Simulation summary

dissociation of gaseous Fe(CO)2(NO) into Fe(CO)(NO) and CO; CCSD(T)//ωB97X-D3(BJ) (remark: not checked against measurements; some of this molecule's thresholds have a large triples correction); bond dissociation energy at 0 K 1.37 eV
gas-phase dissociation La(NH2)(NMe2)2 → La(NMe2)2 + NH2; B2GP-PLYP-D3(BJ)//ωB97X-D3(BJ) (remark: not checked against measurements); bond dissociation energy at 0 K 3.93 eV
the gas-phase dissociation MgCp(iPr) → Mg(iPr) + Cp; PBE0-D3(BJ)//ωB97X-D3(BJ) (remark: not checked against measurements); bond dissociation energy at 0 K 3.41 eV
gas-phase dissociation MnCp(CO)2(OH2) → MnCp(CO)(OH2) + CO; r2SCAN-D4//ωB97X-D3(BJ) (remark: not checked against measurements; a ground state's spin is unsure); bond dissociation energy at 0 K 2.18 eV
gas-phase dissociation V(NtBu)I3 → V(NtBu)I2 + I; r2SCAN-D4//ωB97X-D3(BJ) (remark: not checked against measurements; the double hybrid and the other functionals disagree); bond dissociation energy at 0 K 2.48 eV
gas-phase dissociation GaBr3(NCMe) → GaBr3 + MeCN, NCMe: acetonitrile; CCSD(T)//ωB97X-D3(BJ) (remark: not checked against measurements); bond dissociation energy at 0 K 0.85 eV
the gas-phase dissociation NbEtCl4 → NbCl4 + C2H5; CCSD(T)//ωB97X-D3(BJ) (remark: not checked against measurements; some of this molecule's thresholds have a large triples correction); bond dissociation energy at 0 K 1.65 eV
gas-phase dissociation Pt(CO)3(PMe3) → Pt(CO)3 + PMe3; PBE0-D3(BJ)//ωB97X-D3(BJ) (remark: not checked against measurements); bond dissociation energy at 0 K 1.34 eV
gas-phase dissociation SeMe(NHtBu) → Se(NHtBu) + CH3; r2SCAN-D4//ωB97X-D3(BJ) (remark: not checked against measurements); bond dissociation energy at 0 K 2.04 eV
the gas-phase dissociation Se(NHMe)(NEtMe) → Se(NHMe) + NEtMe; B2GP-PLYP-D3(BJ)//ωB97X-D3(BJ) (remark: not checked against measurements); bond dissociation energy at 0 K 1.83 eV
dissociation of gaseous Ru(CO)3(OH2) into Ru(CO)2(OH2) and CO; CCSD(T)//ωB97X-D3(BJ) (remark: not checked against measurements; some of this molecule's thresholds have a large triples correction); bond dissociation energy at 0 K 1.47 eV
gas-phase dissociation Sc(NMe2)3 → Sc(NMe2)2 + NMe2; ωB97M-V//ωB97X-D3(BJ) (remark: not checked against measurements); bond dissociation energy at 0 K 3.76 eV
gas-phase dissociation ZrPh(OMe)3 → ZrPh(OMe)2 + OCH3; r2SCAN-D4//ωB97X-D3(BJ) (remark: not checked against measurements); bond dissociation energy at 0 K 4.83 eV
gas-phase dissociation Ta(NEt)Br3 → Ta(NEt)Br2 + Br; CCSD(T)//ωB97X-D3(BJ) (remark: not checked against measurements); bond dissociation energy at 0 K 4.21 eV
the gas-phase dissociation Ni(OH)(dmap) → Ni(OH) + dmap, dmap: 1-dimethylamino-2-propoxo; ωB97M-V//ωB97X-D3(BJ) (remark: not checked against measurements); bond dissociation energy at 0 K 4.44 eV
the gas-phase dissociation Hf(OMe)4(PMe3) → Hf(OMe)4 + PMe3; r2SCAN-D4//ωB97X-D3(BJ) (remark: not checked against measurements); bond dissociation energy at 0 K 0.52 eV